{"formula": "TiMoC", "sg": "P3m1", "case": "(11-20) surface, 7.5 Å film", "xc": "DFT-PBE", "nearest-neighbor distance averaged over all atoms [Å]": 2.057, "geometric slab thickness excluding atomic radii [Å]": 5.979, "closest atom–atom distance [Å]": 1.991}
{"formula": "Hf2ZrC3", "sg": "Immm", "case": "(010) surface, 9.3 Å film", "xc": "DFT-PBEsol", "nearest-neighbor distance averaged over all atoms [Å]": 2.266, "geometric slab thickness excluding atomic radii [Å]": 6.964, "closest atom–atom distance [Å]": 2.219}
{"formula": "KI", "sg": "Pm-3m", "case": "(110) surface, 6.1 Å film", "xc": "DFT-PBE", "nearest-neighbor distance averaged over all atoms [Å]": 3.638, "geometric slab thickness excluding atomic radii [Å]": 3.178, "closest atom–atom distance [Å]": 3.638}
{"formula": "NiFe(010) slab", "sg": "Cmmm, No. 65", "case": "t_film = 16.1 Å", "xc": "DFT-PBE", "nearest-neighbor distance averaged over all atoms [Å]": 2.492, "geometric slab thickness excluding atomic radii [Å]": 14.26, "closest atom–atom distance [Å]": 2.464}
{"formula": "Ta2O5(010) slab", "sg": "Cmmm, No. 65", "case": "t_film = 19.7 Å", "xc": "DFT (r2SCAN)", "nearest-neighbor distance averaged over all atoms [Å]": 1.933, "geometric slab thickness excluding atomic radii [Å]": 17.57, "closest atom–atom distance [Å]": 1.882}
{"formula": "cattierite (CoS2)", "case": "(001) surface plane, t_film = 10.8 Å", "xc": "DFT-PBEsol", "nearest-neighbor distance averaged over all atoms [Å]": 2.173, "geometric slab thickness excluding atomic radii [Å]": 9.412, "closest atom–atom distance [Å]": 2.160}
{"formula": "InGaSb2(010) slab", "sg": "Cm, No. 8", "case": "t_film = 11.4 Å", "xc": "DFT-PBEsol", "nearest-neighbor distance averaged over all atoms [Å]": 2.867, "geometric slab thickness excluding atomic radii [Å]": 9.447, "closest atom–atom distance [Å]": 2.800}
{"formula": "In2AsSb", "sg": "P3m1", "case": "(11-20) surface, 4.4 Å film", "xc": "DFT-PBEsol", "nearest-neighbor distance averaged over all atoms [Å]": 2.638, "geometric slab thickness excluding atomic radii [Å]": 3.091, "closest atom–atom distance [Å]": 2.589}